compound; system; theory; remark; segregation energy from a substitutional site in bulk NiAl (negative if bound) (most stable site) [eV]
Mn substituting for Al at the Σ7 (321)[-111] symmetric tilt grain boundary in CsCl-type NiAl; one impurity atom per 0.92 nm²; RPBE; not checked against measurements; -0.15